First-principles data

* HfTi2VO8 (P2), +1.6% biaxial strain in the (010) plane, other dimensions held: DFT (PBEsol) mean distance to the nearest neighbour 1.893 Å, shortest distance from Ti to its first shell of neighbours 1.873 Å, longest distance from Ti to its first shell of neighbours 2.139 Å
* TiTaO<sub>4</sub> (Cmmm), biaxially strained by +1.5% in the (100) plane, cell otherwise fixed: DFT (PBE) mean distance to the nearest neighbour 2.028 Å, shortest distance from Ta to its first shell of neighbours 2.018 Å, longest distance from Ta to its first shell of neighbours 2.044 Å